Formula & Symmetry & Case & Method & Remark & Result \\
\hline
Mo1 S4 W1 & #6 & - & PET-OMat-S (machine-learned potential) & doubtful: it includes the strain energy of another functional's geometry & E_f -0.83 eV per atom \\
TlAlPAs & Pm & (010) surface, 10.4 Å film & LDA & doubtful: it includes the strain energy of another functional's geometry & surface energy γ 0.61 J/m^2 \\
SnGeO4 & I41/a & (001) surface, 10.7 Å film & PBE & - & IP 7.73 eV \\
Mg1 O2 Zn1 & #166 & neutral lithium interstitial (Li_i), 28-atom simulation cell, with respect to the elemental phases & SCAN & doubtful: it includes the strain energy of another functional's geometry & formation energy E_f 3.19 eV \\